{"formula": "orthorhombic MoCuAl2", "sg": "No. 65", "case": "neutral Al vacancy defect, supercell size: 32 atoms", "xc": "DFT-HSE06", "electronic density of states near the Fermi level (within about 0.4 eV) [states/eV per atom]": 0.299}
{"formula": "monoclinic CoVO4 (001)", "sg": "No. 12", "case": "11.8 Å thick", "xc": "DFT-HSE06", "remark": "doubtful: it includes the strain energy of another functional's geometry", "surface formation energy [J/m2]": 0.89}
{"formula": "Fe7Ni", "sg": "I4/mmm", "case": "neutral Fe vacancy (site 1 of 3), 32-atom cell", "xc": "DFT-r2SCAN", "mean outward NN displacement Δr around the defect [Å]": -0.090, "greatest distance moved by any host atom [Å]": 0.090}
{"formula": "tetragonal ordered Zr2Ga0.5Al0.5", "sg": "No. 124", "case": "neutral Ga vacancy defect, pure-element reservoirs, 24-atom supercell", "xc": "r2SCAN+SOC", "formation energy E_f [eV]": 2.71}
{"formula": "Rb2CdPb", "sg": "Cmcm", "xc": "TPSS", "remark": "doubtful: the gap is so narrow that the bands may be crossed or inverted", "computed energy gap [eV]": 0.11}
{"formula": "cubic MgAuIn (110)", "sg": "No. 216", "case": "11.4 Å thick", "xc": "DFT-r2SCAN", "surface formation energy [J/m2]": 0.87}
{"formula": "monoclinic ordered CuTe0.5Se1.5 (010)", "sg": "No. 9", "case": "17.1 Å thick", "xc": "DFT-r2SCAN", "surface formation energy [J/m2]": 0.21}
{"formula": "LuAgTe2", "sg": "P-421m", "case": "(100) surface, 13.7 Å film", "xc": "DFT-r2SCAN", "electron affinity (EA) [eV]": 4.46}
{"formula": "MgSc2B6", "case": "(10-10) surface slab, film thickness ca. 14 Å, Miller–Bravais indices {11-20} in the hexagonal parent, Zr substitution at the outermost Sc positions", "xc": "vdW-DF2", "WF [eV]": 4.10}
{"formula": "ordered HfS1.5Se0.5", "case": "substitutional Te on the Se site in a sheet, site fraction 1/6", "xc": "DFT-r2SCAN", "substitution energy [eV]": 0.93}
{"formula": "B11 TiAu (100)", "sg": "No. 129", "case": "6.6 Å thick", "xc": "MS-B86bl", "WF [eV]": 3.62}
{"formula": "tetragonal Sr2LaRh4Sb3", "sg": "No. 115", "case": "neutral Sb vacancy defect (4-fold site), supercell size: 30 atoms", "xc": "r2SCAN+SOC", "electronic density of states near the Fermi level (within about 0.4 eV) [states/eV per atom]": 0.650}
{"formula": "cubic HfV3", "sg": "No. 225", "xc": "MS2", "electronic density of states near the Fermi level (within about 0.4 eV) [states/eV per atom]": 1.721}
{"formula": "tetragonal Cs2AuBr7", "sg": "No. 139", "case": "neutral Br vacancy defect (next to 1 Br), supercell size: 30 atoms", "xc": "HISS", "computed widest band gap in the vicinity of the Fermi level [eV]": 1.390, "computed HOMO-LUMO energy gap ΔE_HL [eV]": 0.077, "net spin magnetisation per cell [μB]": 1, "highest spin magnetic moment among all atomic sites [μB]": 0.389}
{"formula": "Y2CuGeBi", "sg": "P63/mmc", "case": "neutral Bi-on-Cu antisite, 30-atom cell", "xc": "DFT-r2SCAN", "electronic density of states near the Fermi level (within about 0.4 eV) [states/eV per atom]": 0.275}
{"formula": "tetragonal PdGa4Al", "sg": "No. 140", "xc": "DFT-PBEsol", "remark": "doubtful", "electronic density of states near the Fermi level (within about 0.4 eV) [states/eV per atom]": 0.264}